{"formula": "Cd4SeSTe2", "sg": "I-4", "xc": "DFT (LDA)", "hole effective mass mh* harmonically averaged over directions [m_e]": 0.117}
{"formula": "GaScMgSe₄", "sg": "P222", "xc": "DFT (LDA)", "hole effective mass mh* harmonically averaged over directions [m_e]": 1.423, "Hill shear modulus [GPa]": 10.20, "isotropic Young's modulus in the Voigt–Reuss–Hill (VRH) scheme [GPa]": 27.94, "highest zone-center phonon frequency of the computed cell [1/cm]": 305.5, "νH": 0.370, "polycrystalline longitudinal sound velocity [km s⁻¹]": 3.438}
{"formula": "InNi₂Zr₂Sb", "sg": "I4̄2d", "xc": "DFT-PBEsol", "hole effective mass mh* harmonically averaged over directions [m_e]": 0.572}
{"formula": "SnPb₄S₃Se₂", "sg": "Imm2", "xc": "EV93", "remark": "doubtful", "hole effective mass mh* harmonically averaged over directions [m_e]": 0.139}
{"formula": "TlHgCsCl₆", "sg": "P312", "xc": "DFT-PBEsol", "remark": "doubtful", "hole effective mass mh* harmonically averaged over directions [m_e]": 4.271}
{"formula": "Bi₅SbSe₃Te₆", "sg": "Cm", "xc": "rev-vdW-DF2", "remark": "doubtful: the gap is so narrow that the bands may be inverted", "hole effective mass mh* harmonically averaged over directions [m_e]": 0.224}
{"formula": "ZnSr₂AsSb", "sg": "Cmc2₁", "xc": "DFT-r2SCAN", "hole effective mass mh* harmonically averaged over directions [m_e]": 0.215}
{"formula": "Bi3InSb2Te9", "sg": "Cm", "case": "sheet, 2 layers", "xc": "rVV10", "hole effective mass mh* harmonically averaged over directions [m_e]": 0.400}
{"formula": "AgInHfS3", "sg": "Cmcm", "xc": "DFT-PBEsol", "hole effective mass mh* harmonically averaged over directions [m_e]": 0.398, "Hill shear modulus [GPa]": 25.18, "isotropic Young's modulus in the Voigt–Reuss–Hill (VRH) scheme [GPa]": 65.52, "νH": 0.301, "polycrystalline longitudinal sound velocity [km s⁻¹]": 3.791}
{"formula": "K₂HSBr", "sg": "P2₁/m", "xc": "DFT-PBEsol", "hole effective mass mh* harmonically averaged over directions [m_e]": 1.697, "Hill shear modulus [GPa]": 6.32, "isotropic Young's modulus in the Voigt–Reuss–Hill (VRH) scheme [GPa]": 16.64, "νH": 0.316, "polycrystalline longitudinal sound velocity [km s⁻¹]": 3.190}
{"formula": "Sn₃TiS₈", "sg": "P2/m", "xc": "DFT-r2SCAN", "hole effective mass mh* harmonically averaged over directions [m_e]": 1.045}
{"formula": "CdPSe₂S", "sg": "C2/m", "case": "nanosheet, 2 ML", "xc": "TM", "hole effective mass mh* harmonically averaged over directions [m_e]": 0.577}
{"formula": "TiCl₂", "sg": "R3m", "case": "nanosheet, number of layers: 1", "xc": "r2SCAN+rVV10", "hole effective mass mh* harmonically averaged over directions [m_e]": 0.590}
{"formula": "AgLa₃O₆", "sg": "P2/m", "xc": "DFT-PBEsol", "hole effective mass mh* harmonically averaged over directions [m_e]": 2.163, "Hill shear modulus [GPa]": 45.70, "isotropic Young's modulus in the Voigt–Reuss–Hill (VRH) scheme [GPa]": 121.8, "νH": 0.332, "polycrystalline longitudinal sound velocity [km s⁻¹]": 5.161}
{"formula": "HgCd₄S₃Se₂", "sg": "Imm2", "xc": "DFT-r2SCAN", "hole effective mass mh* harmonically averaged over directions [m_e]": 0.250}
{"formula": "MgCaGe", "sg": "P4/nmm", "xc": "DFT-r2SCAN", "remark": "doubtful", "hole effective mass mh* harmonically averaged over directions [m_e]": 0.217}